Computed values

zinc-blende GaP [F-43m] by HSE06 => theoretical band gap 2.30 eV [expt.: band gap 2.26 eV (zinc blende, indirect)]
cubic perovskite SrZrO3 by HSE06@PBE => theoretical band gap 5.17 eV
CsGeI3 [R3m], -0.5% isotropic strain within the (11-20) plane by PBEsol (remark: without LO-TO splitting) => top optical phonon 129 cm⁻¹
hcp Zn [P63/mmc] by r²SCAN => density of states within about 0.2 eV of the Fermi level 0.179 states/eV per atom, mean Fermi velocity 15.42 10⁵ m/s